We ran DFT (PBE) on Ga3AsSb2 [Imm2, orthorhombic] (-0.8% [100] uniaxial strain) (remark: without LO-TO splitting) and found that its highest-frequency Γ mode without LO–TO splitting is 239 cm^-1.
When InGa3Se2S2 [P3m1] (at 2 GPa) is calculated with PBE+D3(BJ), the direction-averaged hole mass mh (harmonic mean) is 0.267 mₑ.